DFT results

Formula & Symmetry & Case & Functional & Result \\
\hline
BiCd₂ & P6/mmm, hexagonal & - & DFT-PBE & density of states within about 0.2 eV of the Fermi energy 0.488 states/eV per atom; mean carrier speed at the Fermi energy 9.339 10⁵ m/s \\
IrSi₂ & Fm3̄m, cubic & -1.2% strain applied along the [001] axis & optB88-vdW & density of states within about 0.2 eV of the Fermi energy 0.371 states/eV per atom; mean carrier speed at the Fermi energy 7.386 10⁵ m/s; total energy per atom referenced to zero strain 0.152 meV/atom; tension-positive uniaxial stress -0.325 GPa \\
Cu₂NiSn & F4̄3m, cubic & - & RPBE & density of states within about 0.2 eV of the Fermi energy 0.369 states/eV per atom; mean carrier speed at the Fermi energy 8.732 10⁵ m/s \\
Sn & R3̄, rhombohedral & - & revTPSS & density of states within about 0.2 eV of the Fermi energy 0.189 states/eV per atom \\
CoMoNbRu & Pmmm, orthorhombic & +1.2% biaxial strain parallel to (001) & DFT (LDA) & density of states within about 0.2 eV of the Fermi energy 1.140 states/eV per atom; mean carrier speed at the Fermi energy 4.233 10⁵ m/s \\
GeSbZr & P4/nmm, tetragonal & [100]–[001] shear strain: +4.5% & DFT-r2SCAN & density of states within about 0.2 eV of the Fermi energy 0.322 states/eV per atom \\
BiNbO₆Pb₂ & P4/mmm, tetragonal & - & optB86b-vdW & density of states within about 0.2 eV of the Fermi energy 0.193 states/eV per atom \\
C₃Mo₂Nb₃W & P3m1, trigonal & - & DFT-PBE & density of states within about 0.2 eV of the Fermi energy 0.379 states/eV per atom \\